Calculated properties

- HCOOH(ad) on an Ir(111) slab preloaded with 3.1 acac ligands per nm², 1.61 nm² cell, acac: acetylacetonate: optB88-vdW//rev-vdW-DF2 (remark: the same calculation in rev-vdW-DF2 missed its lab check on clean surfaces; the layer rearranges into a lower form than its reference; the layer has a lower arrangement that the search missed; the search may have missed a lower arrangement of the layer; the clean surface's cell may differ in width; it binds differently on the clean surface) change in E_ads with respect to the pristine surface (positive = less strongly bound) 0.01 eV